Within PBEsol, Ag₃Zn (Pm-3m) (in the Pt₃Zn lattice) is found to have a lowest optical phonon frequency at Γ (imaginary shown as negative) of 132.0 1/cm.